Computed values

Formula  Case  Theory  Remark  O K-edge absorption cross section at the 1st of 3 peaks [Mb]  O K-edge XANES peak height (absolute cross section, 2nd of 3 peaks) [Mb]  Absolute height of the 3rd of 3 oxygen K-edge absorption peaks [Mb]
a-InGaZnO4 model prepared by cooling at 270 K/ps  O atom (neighbours Zn at 1.84 Å (which has 3 O), Zn at 1.94 Å (5 O), In at 2.03 Å (6 O)), undefected host, quenched structure no. 3, broadening width 1 eV, energies corrected to reproduce the experimental peak in ZnO  r²SCAN with half a core hole  not checked against measurements; a learned potential made the glass  0.95  0.78  0.97